r2SCAN meta-GGA predicts that LaRh<sub>2</sub>Sb<sub>2</sub> in #129 has an average La Bader charge of 1.59 e, an average Rh Bader charge of -0.82 e and an average Sb Bader charge of 0.02 e.
r2SCAN meta-GGA predicts that VPt12Al3 in P4/mmm has an average V Bader charge of 1.44 e, an average Pt Bader charge of -0.66 e and an average Al Bader charge of 2.15 e.
r2SCAN+rVV10 gives C<sub>19</sub>H<sub>6</sub>F<sub>6</sub>O<sub>6</sub> in #4 an average C Bader charge of 0.54 e, an average H Bader charge of 0.12 e, an average O Bader charge of -1.16 e and an average F Bader charge of -0.67 e.
r2SCAN+rVV10 predicts that Rb<sub>3</sub>Y<sub>3</sub>NpSe<sub>8</sub> in #166 has an average Rb Bader charge of 0.80 e, an average Y Bader charge of 1.97 e, an average Np Bader charge of 1.91 e and an average Se Bader charge of -1.28 e.